First-principles data

PBEsol ΔSCF on HSE06+D3(BJ) geometries predicts that a Se atom (bonded to 3 W at 2.50 Å; 3.5 Å from the defect's centre; 1.4 Å into the monolayer WSe2 from the other interface) at a Se vacancy (charge -1; spin moment 1 μB; 1.6 Å into the monolayer WSe2 from the interface) in a stack of monolayer WSe<sub>2</sub> capped with amorphous HfO<sub>2</sub> (remark: atoms' shifts narrowly missed their lab check; one small model of the interface) has an initial-state part of the Se 3d shift (relative to the mean line inside the monolayer WSe2 without the defect) of -0.56 eV and a final-state (screening) part of the Se 3d shift (relative to the mean line inside the monolayer WSe2 without the defect) of 0.05 eV.